hexagonal Pd₂Si (#189), interstitial carbon diffusion; RPBE on rescaled r²SCAN geometries (remark: not checked against measurements; one hop wasn't confirmed by a DFT saddle, so a barrier may be higher); migration barrier for 3D diffusion without ZPE correction: 1.32 eV; E_m for 3D diffusion (incl. r2SCAN ZPE): 1.32 eV
cubic WN (#221), interstitial chlorine diffusion, at rest Cl takes a site of N and pushes that atom out; r²SCAN+rVV10 on rescaled r²SCAN geometries (remark: not checked against measurements; the lowest interstitial has a host atom off its site, which may take a high barrier to reach; in the undisturbed crystal it would dissolve less, bind to vacancies much more strongly and perhaps move faster; a lower path may have been missed); migration barrier for 3D diffusion without ZPE correction: 5.59 eV; E_m for 3D diffusion (incl. r2SCAN ZPE): 5.57 eV
VSi2 (P6222), N migration by the interstitial mechanism; PBEsol on rescaled r²SCAN geometries (remark: not checked against measurements); migration barrier for 3D diffusion without ZPE correction: 0.93 eV; E_m for 3D diffusion (incl. r2SCAN ZPE): 0.89 eV
hexagonal HfB₂ (#191), interstitial chlorine diffusion; r²SCAN+rVV10 on rescaled r²SCAN geometries (remark: not checked against measurements); migration barrier for 3D diffusion without ZPE correction: 1.08 eV; E_m for 3D diffusion (incl. r2SCAN ZPE): 1.05 eV